Formula  Space group  System  measured  Theory  Result
ZnNS3  C2/m  -  -  rVV10  lowest optical-branch frequency at the BZ center (negative for an imaginary mode) -62.78 1/cm
Ni3Mo  I4/mmm  at the lattice parameters of MoPt3  -  r²SCAN  lowest optical-branch frequency at the BZ center (negative for an imaginary mode) -45.44 1/cm
AlAgS2  Pna2_1  -  AlAgS2 (chalcopyrite, I-42d): refractive index 2.3  PBEsol  lowest optical-branch frequency at the BZ center (negative for an imaginary mode) 37.97 1/cm; orientationally averaged electronic relative permittivity εr,∞ 6.091; polarization-averaged long-wavelength refractive index 2.468
Ba4GeP  P4/mmm  +5.4% shear strain between [110] and [001]  -  HSE06  lowest optical-branch frequency at the BZ center (negative for an imaginary mode) 31.56 1/cm
In4P2AsSb  P3m1  -3% biaxial strain in (0001), no Poisson relaxation  -  r²SCAN  lowest optical-branch frequency at the BZ center (negative for an imaginary mode) 27.32 1/cm
ZrHfS3Se  Pm  +2% [001] uniaxial strain  -  rVV10  lowest optical-branch frequency at the BZ center (negative for an imaginary mode) 56.02 1/cm
KMg4SbBi2  P4/mmm  +1.6% [001] uniaxial strain  -  r²SCAN  lowest optical-branch frequency at the BZ center (negative for an imaginary mode) 42.33 1/cm
AlNiRh2  P4/mmm  -  -  PBEsol  lowest optical-branch frequency at the BZ center (negative for an imaginary mode) 110.6 1/cm